Co3AlB (space group Pm-3m, cubic) by r2SCAN -> crystallographic density D_x 6.77 g cm⁻³, signed distance to the hull of all other phases (positive above) 190 meV atom⁻¹, cohesive energy of the solid 4.93 eV per atom, DOS at the Fermi level 0.34 per eV per atom
PdAlGe2Ir2Te3 (space group P21/c, monoclinic) by HSE06 -> calculated energy gap 0.8 eV
Rb2NiTeO6 (space group P-3m1) by B3LYP -> calculated energy gap 3.3 eV
RuOsSi2 (space group P21) by r2SCAN -> formation energy -0.5 eV per atom
LuHf2O5I (space group P21/c, monoclinic) by r2SCAN+rVV10 -> self-trapping energy of the hole polaron 0.34 eV, depth of the hole polaron level 1.03 eV
Ni13Pd2 (space group P-1) by r2SCAN -> crystallographic density D_x 9.52 g cm⁻³, signed distance to the hull of all other phases (positive above) 108 meV atom⁻¹, cohesive energy of the solid 4.48 eV per atom, DOS at the Fermi level 1.16 per eV per atom
Na4YSb3Te8 (space group P4332, cubic) by r2SCAN -> crystallographic density D_x 5.15 g cm⁻³, signed distance to the hull of all other phases (positive above) 8 meV atom⁻¹, cohesive energy of the solid 2.93 eV per atom
Rb3VO4 (rubidium orthovanadate) (space group Pnma, orthorhombic) by r2SCAN -> total magnetic moment per atom 0.0 μB per atom
LaY2O3(OH)Se (space group R-3m, rhombohedral) by G0W0 with spin-orbit coupling -> calculated energy gap 4.1 eV
CdZn2SiAs2S2 (space group P-4m2, tetragonal) by r2SCAN -> crystallographic density D_x 4.60 g cm⁻³, signed distance to the hull of all other phases (positive above) 46 meV atom⁻¹, cohesive energy of the solid 3.09 eV per atom
La2TiN3 (space group C2/c) by r2SCAN -> formation energy -1.6 eV per atom
GaCrO4(011) (space group Cmcm, orthorhombic) by r2SCAN (remark: perhaps lowered by a distortion) -> E_surf 0.5 J m-2
K3YH6 (space group P21/c, monoclinic) by HSE06 -> calculated minimum direct band gap 4.01 eV
Nd6Mg3O2N2Se6F2 (space group P-1), (-212) surface by r2SCAN -> E_surf 0.6 J m-2
PbY7N7 (space group P4/mmm) by r2SCAN -> volume 16 Å^3/atom
4H-carborundum(0001) (space group P63mc, hexagonal) by r2SCAN (remark: may be polar) -> E_surf 4.3 J m-2 [lab value: SiC (phase not stated): mean surface energy 2.8 J/m² (ceramic)]